Calculated properties

r²SCAN run on Cr1 O6 Sc1 Te1 [P3̄1c, #163] finished: bulk modulus B = 179 GPa
r2SCAN, quasi-harmonic to first order run on Na3Si3N5 [P-1] finished: αV/3 at 300 K (r2SCAN) = 7.1 ppm/°C, linear thermal expansivity α averaged from 300 K to 1000 K using the r2SCAN meta-GGA = 8.9 ppm/°C, r2SCAN Grüneisen parameter γ at 300 K = 1.01, isochoric temperature derivative of pressure at 300 K from r2SCAN = 2.33 MPa/K